Compound; Symmetry; System; Theory; Minimum surface energy over (001) terminations at the highest allowed silicon chemical potential [J m⁻²]
SmRu2Si2; No. 139; face: (0 0 1), rich: Si; r2SCAN; 1.42